DFT results

- LaPoI in Pmmn: r²SCAN+rVV10 shifted to the HSE06 gap refractive index for 589 nm light polarised parallel to the a-axis 2.81, refractive index along the b axis at 589 nm 3.18, refractive index for 589 nm light polarised parallel to the c-axis 2.64
- Y8NTe4Se3 in R-3m: r²SCAN+rVV10 Fermi-level density of states 0.38 per eV per atom